DFT results

With GGA-PBEsol, we obtain for ZnInGaTe2S2 (P1) a volume of 26.3 Å³ per atom.

Calculations on monoclinic HfZr<sub>2</sub>S<sub>6</sub> (#12) with HSE (remark: doubtful: it includes the strain energy of another functional's geometry) yield an energy of mixing from ZrS2 and HfS2 in the C2/m structure of 1.446 meV/atom.

Calculations on orthorhombic B<sub>3</sub>AlP<sub>3</sub>As (#38) with GFN1-xTB (tight binding) yield a volume of 14.6 Å³ per atom.

Calculations on monoclinic BaSrLa<sub>2</sub>Au<sub>4</sub>Sn<sub>4</sub> (#12) with WC yield a formation energy of -0.79 eV per atom.

With GGA-PBEsol, we obtain for monoclinic ZrVC (#12) a bulk modulus of 164 GPa.

With HSE06+D3, we obtain for Se5S3 (P1) (at 6 GPa) a lattice constant a of 5.053 Å, a lattice constant b of 6.463 Å, a lattice constant c of 6.488 Å, a density of 4.617 g/cm³, a mean distance to the nearest neighbour of 2.151 Å and a shortest distance from S to its first shell of neighbours of 2.116 Å.

With N12, we obtain for HgSc2Se2Te2 (C2) (+3% biaxial strain in the (001) plane) an energy relative to the unstrained cell of 6.265 meV/atom and a mean in-plane stress, positive in tension of 1.075 GPa.

Calculations on trigonal SnSiC (#164) ([1-100] axis strained uniaxially by +1.5%) with HSE (remark: without LO-TO splitting) yield a highest zone-center phonon of 887 cm⁻¹.

Calculations on monoclinic Ba<sub>2</sub>Ag<sub>2</sub>Bi<sub>2</sub>SeS<sub>5</sub> (#6) with MACE-MPA-0+D3(BJ) (machine-learned potential) yield a shear modulus (Hill average) of 20.54 GPa, a Young's modulus (Hill average) of 53.57 GPa, a highest zone-centre vibration of the computed cell of 262.6 cm⁻¹, an energy of mixing from BaAgBiSe3 and BaAgBiS3 in the P21/m structure of 1.647 meV/atom, a Poisson's ratio (Hill average) of 0.304 and a longitudinal speed of sound in a polycrystal of 3.467 km/s.

Calculations on orthorhombic Y<sub>2</sub>ScInN<sub>4</sub> (#65) (external pressure of 4 GPa) with GGA-PBEsol (remark: without LO-TO splitting) yield a highest zone-center phonon of 632 cm⁻¹.

With r2SCAN+D3(BJ), we obtain for monoclinic Sc<sub>2</sub>InP (#12) a volume of 21.5 Å³ per atom.

With r²SCAN, we obtain for cubic indium orthotantalate (#216) a density of 3.387 g/cm³, a mean distance to the nearest neighbour of 1.867 Å, a lattice constant a of 8.902 Å and a mean distance from the In site to its 4 nearest neighbours of 2.017 Å.